First-principles data

Within r²SCAN+rVV10, amorphous Ti45Al42Hf13 oxide (remark: a learned potential made the glass) is found to have a density of 4.523 g cm⁻³, a modulus of elasticity of 150 GPa, an avg. CN of cations of 5.34, an average nearest-neighbor bond length of 1.920 angstrom and an energy of formation from the elements of -3.33 eV/atom. Within r²SCAN with HSE06's shift, glassy Ge0.38Se0.33Ga0.29 (remark: a learned potential made the glass) is found to have a n at 1550 nm of 3.670. amorphous Zn53In47 oxide was studied in r²SCAN+rVV10 (remark: a learned potential made the glass), where its density equals 6.319 g cm⁻³, its modulus of elasticity equals 103 GPa, its avg. CN of cations equals 4.83, its average nearest-neighbor bond length equals 2.079 angstrom and its energy of formation from the elements equals -1.66 eV/atom. glassy Se0.42S0.24Ge0.23Sb0.11 was studied in r²SCAN with HSE06's shift (remark: a learned potential made the glass; this method failed a lab check: Tauc gap, between like materials), where its calculated optical gap E_opt from Tauc extrapolation equals 1.86 eV. glassy Al0.51B0.22Ba0.16Si0.11Ox was studied in r²SCAN+rVV10 (remark: a learned potential made the glass), where its density equals 3.214 g cm⁻³, its modulus of elasticity equals 72.4 GPa, its avg. CN of cations equals 4.58, its average nearest-neighbor bond length equals 2.002 angstrom and its energy of formation from the elements equals -3.09 eV/atom. glassy Zn0.4In0.28Sn0.25Ga0.07Ox was studied in r²SCAN+rVV10 (remark: a learned potential made the glass), where its density equals 6.186 g cm⁻³, its modulus of elasticity equals 103 GPa, its avg. CN of cations equals 4.97, its average nearest-neighbor bond length equals 2.051 angstrom and its energy of formation from the elements equals -1.71 eV/atom. Within r²SCAN+rVV10, glassy Al0.5Hf0.5Ox (remark: a learned potential made the glass) is found to have a density of 6.900 g cm⁻³, a modulus of elasticity of 167 GPa, an avg. CN of cations of 5.55, an average nearest-neighbor bond length of 1.978 angstrom and an energy of formation from the elements of -3.50 eV/atom. glassy Se0.43Ge0.34Te0.23 was studied in r²SCAN+rVV10 (remark: a learned potential made the glass), where its density equals 4.698 g cm⁻³, its modulus of elasticity equals 19.2 GPa, its average coordination number equals 2.68, its average nearest-neighbor bond length equals 2.475 angstrom and its energy of formation from the elements equals -0.109 eV/atom. Within r2SCAN meta-GGA, glassy Sb0.51S0.36Se0.13 (remark: a learned potential made the glass) is found to have a static dielectric constant of 24.6. Within r²SCAN with HSE06's shift, glassy gallium-germanium-selenium (25 at.% Ga, 25 at.% Ge and 50 at.% Se) (remark: a learned potential made the glass) is found to have a n at 1550 nm of 3.168. glassy germanium-arsenic-selenium (20 at.% Ge, 50 at.% As and 30 at.% Se) was studied in r²SCAN with HSE06's shift (remark: a learned potential made the glass; this method failed a lab check: Tauc gap, between like materials), where its calculated optical gap E_opt from Tauc extrapolation equals 1.00 eV. Within r²SCAN+rVV10, glassy hafnium zirconium yttrium silicon oxynitride (Hf0.54Zr0.2Y0.15Si0.11O1.065N0.573) (remark: a learned potential made the glass) is found to have a density of 7.592 g cm⁻³, a modulus of elasticity of 150 GPa, an avg. CN of cations of 5.85, an average nearest-neighbor bond length of 2.134 angstrom and an energy of formation from the elements of -2.92 eV/atom. Within r²SCAN+rVV10, glassy Se0.92In0.08 (remark: a learned potential made the glass) is found to have a density of 4.476 g cm⁻³, a modulus of elasticity of 14.7 GPa, an average coordination number of 2.31, an average nearest-neighbor bond length of 2.460 angstrom and an energy of formation from the elements of -0.0262 eV/atom. Within r²SCAN with HSE06's shift, glassy aluminum silicon oxynitride (Al0.5Si0.5O0.786N0.643) (remark: a learned potential made the glass) is found to have a calculated optical gap E_opt from Tauc extrapolation of 5.07 eV and a n at 633 nm of 1.819. Within r²SCAN+rVV10, glassy La0.84Zr0.16Ox (remark: a learned potential made the glass) is found to have a density of 6.162 g cm⁻³, a modulus of elasticity of 89.2 GPa, an avg. CN of cations of 6.46, an average nearest-neighbor bond length of 2.416 angstrom and an energy of formation from the elements of -3.68 eV/atom. Within r²SCAN+rVV10, glassy silicon boron oxynitride (Si0.74B0.26O0.526N0.896) (remark: a learned potential made the glass) is found to have a density of 2.675 g cm⁻³, a modulus of elasticity of 167 GPa, an avg. CN of cations of 3.74, an average nearest-neighbor bond length of 1.648 angstrom and an energy of formation from the elements of -1.63 eV/atom. Within r2SCAN meta-GGA, glassy B0.43K0.26Si0.22Al0.09Ox (remark: a learned potential made the glass) is found to have a static dielectric constant of 5.53. Within r²SCAN+rVV10, glassy Si0.78P0.12Y0.1Ox (remark: a learned potential made the glass) is found to have a density of 2.570 g cm⁻³, a modulus of elasticity of 71.7 GPa, an avg. CN of cations of 4.18, an average nearest-neighbor bond length of 1.702 angstrom and an energy of formation from the elements of -2.97 eV/atom. glassy Si0.71Na0.29Ox was studied in r²SCAN+rVV10 (remark: a learned potential made the glass), where its density equals 2.311 g cm⁻³, its modulus of elasticity equals 54.6 GPa, its avg. CN of cations equals 4.29, its average nearest-neighbor bond length equals 1.894 angstrom and its energy of formation from the elements equals -2.84 eV/atom. glassy Si0.64C0.17N0.14O0.05 (mass density 2.610 g cm⁻³) was studied in r2SCAN meta-GGA (remark: a learned potential made the glass), where its static dielectric constant equals 14.4. glassy Hf0.4Al0.26Y0.22Sc0.12Ox was studied in r²SCAN with HSE06's shift (remark: a learned potential made the glass), where its calculated optical gap E_opt from Tauc extrapolation equals 5.58 eV and its n at 633 nm equals 1.992. glassy Ge0.36Se0.28Te0.23As0.13 was studied in r2SCAN meta-GGA (remark: a learned potential made the glass), where its static dielectric constant equals 17.4. amorphous Hf53Nb33Ti14 oxide was studied in r2SCAN meta-GGA (remark: a learned potential made the glass), where its static dielectric constant equals 21.9. Within r²SCAN+rVV10, glassy Sn0.46Al0.32In0.22Ox (remark: a learned potential made the glass) is found to have a density of 5.806 g cm⁻³, a modulus of elasticity of 135 GPa, an avg. CN of cations of 5.51, an average nearest-neighbor bond length of 2.022 angstrom and an energy of formation from the elements of -2.18 eV/atom.